Compound; Case; Method; Remark; O contribution to the conduction band minimum [%]; CBM exchange splitting ΔEex (minority − majority) [eV]
crystalline GaAlAs2 (P-4m2) with 6.8×10²⁰ cm⁻³ of O impurities at 3.12% As-site occupancy; ordered alloy, periodic array of neutral dopants, at the undoped r2SCAN lattice, site symmetry m, no spin-orbit coupling; LAK on r2SCAN geometries; "not checked against measurements; another form is close in energy, and other methods may prefer it"; 0.7; -0.083